Simulation summary

## antifluorite dimagnesium carbide, biaxially strained by -2.25% in the (001) plane, cell otherwise fixed
DD-r2SCANH results
theoretical E_gap: 1.6 eV

## copper zinc germanium sulfide [#40], under biaxial strain of -1% in the (001) plane
SCAN results
theoretical E_gap: 0.7 eV
expt.: unstrained Cu2ZnGeS4 (wurtz-stannite, Pmn21): band gap 2.25 eV (direct)

## Ni2ZrSnO6 [R3], spins ferromagnetic
optB88-vdW results
theoretical E_gap: 0.7 eV

## C₂₆H₁₇F₂NO₄ [#2], at 6 gigapascals
HISS results
theoretical E_gap: 3.7 eV